GGA-PBEsol predicts that Ni3GeS4O in P-6m2 has a density of states within about 0.2 eV of the Fermi level of 0.691 states/eV per atom.
GGA-PBEsol predicts that PdAuSn8 in C222 (+0.8% biaxial strain in the (010) plane) has a density of states within about 0.2 eV of the Fermi level of 0.379 states/eV per atom and a mean in-plane stress, positive in tension of 0.815 GPa.
LDA (VWN) predicts that Al₃Ru in R-3m has a density of states within about 0.2 eV of the Fermi level of 0.468 states/eV per atom and a mean Fermi velocity of 7.269 10⁵ m/s.
GGA-PBEsol gives CaO₆RuSrTa in F-43m a density of states within about 0.2 eV of the Fermi level of 0.340 states/eV per atom, a spin polarisation near the Fermi level of -56.51 % and a largest spin moment on one atom of 0.691 μB.